Computed values

Calculations on ordered Hg0.2Cd0.8Te (R3m) with HSE06 with spin–orbit coupling yield a undoped conductivity over relaxation time (600 K) of 0.0018 ×10¹⁸ per Ω m s and a undoped conductivity over relaxation time (900 K) of 0.036 ×10¹⁸ per Ω m s.

With HSE06 with spin–orbit coupling, we obtain for holes in BaMg(CO3)2 (R-3c) a Seebeck coefficient at 600 K (doping 1e+18 per cm³) of 716 μV/K, a Seebeck coefficient at 600 K (doping 1e+19 per cm³) of 518 μV/K, a Seebeck coefficient at 600 K (doping 1e+20 per cm³) of 322 μV/K and a Seebeck coefficient at 600 K (doping 1e+21 per cm³) of 144 μV/K.